Task: estimate the r²SCAN+rVV10 result for TlCdF2Cl (space group P4mm).
Answer: lattice constant a 4.413 Å and lattice constant c 5.310 Å

Q: What does PBEsol give for NaSbSe<sub>2</sub> (space group C2/m)?
A: The average electron effective mass is 0.16 m0.

Q: What does r²SCAN+rVV10 give for a neutral native Cu interstitial (Cu<sub>i</sub>) in Sc<sub>4</sub>ZrCu (space group P4/mmm) (pure-element reservoirs, 24-atom supercell)?
A: The E<sub>f</sub> is 0.62 eV.

Q: What does HSE06 give for NbRhCoGa (space group I-4m2)?
A: The E<sub>form</sub> is -0.46 eV atom⁻¹.